stannite Cu₂CdGeSe₄, Pd incorporated on the Ge sublattice, substituted fraction x = 1/5 by r2SCAN meta-GGA -> lattice parameter along the a axis 5.721 Å, lattice constant c 11.25 Å, average distance from the dopant site to its 4 nearest neighbors 2.454 Å, change in average atomic volume -0.300 %